| compound | space group | system | functional | net spin moment [μB/atom] | observed |
|---|---|---|---|---|---|
| AuNi3 | #166 | +0.75% [1-100]/[11-20] shear strain | GGA-PBEsol | 0.43 | unstrained Ni0.75Au0.25 (alloy, Fm-3m): saturation moment per atom 0.32 μB (quenched solid solution, from saturation magnetisation extrapolated to 0 K) |